Simulation summary

an extra Na atom in amorphous GeO2, charge +1, mean over cells; r²SCAN (remark: a learned potential made the glass); Bader charge of Na at the migration saddle point 0.94 e; total magnetic moment at the transition state of migration 0 μ_B; minimum Na–neighbour separation at the saddle point of the migration path 2.40 angstrom; saddle-point strain energy of the amorphous network during migration 0.38 eV
a shorted capacitor of tetragonal (P4mm) KNbO3 (001) between NiO2-ended LaNiO3(001) electrodes, 17 cation planes thick, ending in KO, cubic perovskite LaNiO3 strained to fit the film, abrupt single-domain model; LDA on r²SCAN+rVV10 geometries (remark: the same calculation in r2SCAN+rVV10 missed its lab check; sensitive to spin; carriers spilled into the film in r2SCAN+rVV10, so barriers and fields reflect a pinned band edge, not the interface; includes any change in the interface's bonding); Φ_n(P away from electrode) − Φ_n(P toward electrode) 0.58 eV
InGaZnO4 in the amorphous state, O atom (bonded to 2 In and 1 Ga; 3.99 Å from the defect) at an O vacancy (charge 0; the missing O was bonded to 1 Ga and 3 Zn; nearest metals Ga at 1.5 Å, Zn at 1.5 Å, Zn at 2.6 Å, Zn at 2.7 Å and Ga at 3.6 Å); r²SCAN (remark: not checked against measurements; a learned potential made the glass; with the core hole its sign may differ); initial-state O 1s binding energy relative to the average for oxygen in the defect-free film -0.09 eV; initial-state O 1s core-level shift (CLS) from the same atom's binding energy in the pristine structure -0.03 eV
isolated neutral Cr–Ga diatomic system, lowest electronic state found, head-on collision, by centre-of-mass energy; scalar-relativistic r²SCAN (remark: not checked against measurements); minimum approach distance at an energy of 1000 eV 0.530 angstrom; minimum approach distance at an energy of 3000 eV 0.3741 angstrom
4H-SiC [P63mc], defect pair of an O interstitial and N at the C position (O(i)–N(C)), 4H polytype, charge +1, on the C site with 4 Si at 1.88 to 1.90 Å, atom: O with 1 C at 1.42 Å and 1 Si at 1.59 Å, part of the defect; r²SCAN ΔSCF (remark: such values missed their lab check); O 1s binding energy minus that of oxygen substituting for carbon in charge state +2 -1.48 eV; initial-state component of the O 1s XPS chemical shift, referenced to oxygen substituting for carbon in the +2 charge state -2.28 eV; final-state relaxation contribution to the O 1s BE shift (reference: O on the C sublattice at charge +2) 0.80 eV
zinc-blende GaAs [F-43m], defect pair of a H interstitial and a Ga-site vacancy (H(i)–V(Ga)), charge 0, spin 1, about Cs symmetry, nucleus: Ga with 4 As at 2.45 to 2.47 Å, 2.45 Å from the atom with the most spin, mean of 2 alike; PBEsol on HSE06 geometries (remark: the ground state is unsure; not a gapped ground state in this method); atomic spin population (Voronoi partitioning) 0.022 electrons
a-InGaZnO (In:Ga:Zn = 2:1:2), 91 O atoms, defect-free, quenched sample 3; HSE06 on r²SCAN geometries (remark: such values missed their lab check; a learned potential made the glass); avg. ¹⁷O QCC magnitude (C_Q, all sites) 3.26 MHz; mean abs(C_Q) of ¹⁷O (28 sites, O–metal CN = 3) 4.68 MHz; mean abs(C_Q) of ¹⁷O (62 sites, O–metal CN = 4) 2.63 MHz
pristine Mo(110), reaction [C4H4N]* + MoCl5 → Cl* + [C4H4N]MoCl4* at a full inhibitor layer of pyrrole (bound by pyrrole → C4H4N* + ½ H2; 4.6 per nm²), 1.54 nm² cell; optB88-vdW//r²SCAN+rVV10 (remark: not checked against measurements; an unconfirmed saddle; the adsorbed precursor is ionized, so this holds only at about one per cell); activation barrier from the adsorbed state 1.49 eV
β-Si3N4(0001) with mixed OH/NH termination (6.0 and 6.0 groups per nm², respectively), pyridine adsorbed, 1.50 nm² cell; transition-state theory on ωB97M-V//r²SCAN+rVV10 (remark: not checked against measurements; the slab has a lower form); Arrhenius desorption activation energy of the intact molecule at 250 °C 0.67 eV; log10 of the molecular desorption rate constant in s⁻¹ at 150 °C 8.4; log10 of the molecular desorption rate constant in s⁻¹ at 250 °C 9.9; log10 of the molecular desorption rate constant in s⁻¹ at 350 °C 10.9; log10 of the molecular desorption rate constant in s⁻¹ at 450 °C 11.7
(Li, Hf)-codoped w-AlN with Li on 4.17% and Hf on 8.33% of cation sites, stress-free, one quasi-random Al42Hf4Li2N48 cell; r²SCAN (remark: the same calculation in HSE06 missed its lab check); calculated band-gap energy (counting any defect levels) 3.48 eV
clean m-HfO2(-111), reaction Hf* + 2 B(CH3)3(g) → [2 B in Hf's place, with 2 CH3 adsorbed]* + Hf(CH3)4(g) at a top Hf atom (originally bonded to 6 O), 1.31 nm² cell; HSE06-D3(BJ)//r²SCAN+rVV10 (remark: not checked against measurements); reaction energy for the conversion step 3.43 eV
(101)-oriented α-cristobalite SiO2 with a single-silanol surface concentration of 4.9 × 10¹⁴ cm⁻², Hf atom (in C6H19HfInN3O2; bonded to O and 3 N) of the adsorbed product of the step In-O-H* + Hf(NMe2)4 → In-O-Hf(NMe2)3* + HNMe2 (earlier: InMe3 binds at O-H and loses Me as CH4, then H2O replaces the grafted group's Me with OH, releasing CH4 (twice)), coverage 0.61 per nm²; r²SCAN ΔSCF on r²SCAN+rVV10 geometries (remark: its lab check passed, but had no case like this; its calibration, in a metal, may not carry over; the product may have lower forms; less sure for a transition metal in a compound); Hf 4f7/2 core-level binding energy (CLBE, from the surface's pre-adsorption vacuum level, aligned to one measured peak) 21.45 eV